Calculated properties

Formula  Space group  Case  Theory  Result
CoRuMoW  #47  -  PBEsol  density of states within about 0.2 eV of the Fermi level 0.830 states/eV per atom; mean Fermi velocity 5.163 10⁵ m/s
AuNb  #129  -  PBEsol  density of states within about 0.2 eV of the Fermi level 0.644 states/eV per atom
Ag6AuPd  #123  -  MS2  density of states within about 0.2 eV of the Fermi level 0.231 states/eV per atom
ordered Nb0.5Ta0.5C  #123  in the unit cell of HfTaC2  PBEsol  density of states within about 0.2 eV of the Fermi level 0.349 states/eV per atom; mean Fermi velocity 8.312 10⁵ m/s
Zr3Co3Ge2Si  P-6  on the lattice of Ti3Co3Ge2Si  PBEsol  density of states within about 0.2 eV of the Fermi level 0.623 states/eV per atom
CuHg4P3  P-6m2  at 1 GPa  PBEsol  density of states within about 0.2 eV of the Fermi level 0.360 states/eV per atom
Al2Ga2N3As  #156  +1% [11-20] uniaxial strain  PBE+D4  density of states within about 0.2 eV of the Fermi level 0.160 states/eV per atom; energy relative to the unstrained cell 0.477 meV/atom; uniaxial stress, positive in tension 1.561 GPa
L10 PtPd  #123  -  WC  density of states within about 0.2 eV of the Fermi level 1.757 states/eV per atom; mean Fermi velocity 3.478 10⁵ m/s